Simulation summary

Formula  System  Theory  Remark  Excess stress per surface in the direction of the 5.04 Å cell edge (positive values tensile) [N/m]  Surface excess stress per side of the slab, at right angles to the 5.04 Å cell axis (negative if compressive) [N/m]  Magnitude of the excess shear force per unit length per face along the 5.04 Å cell edge [N/m]
free-standing (001) slab of polar orthorhombic (Pca21) Hf0.5Zr0.5O2 with 6 cation layers  polar axis c, Hf and Zr in alternate planes, with 2 × (O replaced by NH) on each face per 26 Å² cell, faces named by its polarization as cut  r2SCAN+rVV10  not checked against measurements; the film left that phase as it relaxed, and what it became depends on the search  -3.71  2.01  3.79